{"compound": "YNiIn", "space_group": "#194", "method": "DFT (LDA)", "remark": "doubtful: it includes the strain energy of another functional's geometry", "total energy with respect to the P6̄2m structure [meV atom⁻¹]": 114.6}
{"compound": "Ca₂In", "space_group": "#63", "method": "DFT-PBEsol", "total energy with respect to the P6̄2m structure [meV atom⁻¹]": 67.83}